DFT results

| compound | symmetry | system | method | calculated band gap [eV] |
|---|---|---|---|---|
| monoclinic WTa2Ge3Si3 (001) | C2, monoclinic | 6.6 Å film | r²SCAN | 0.00 |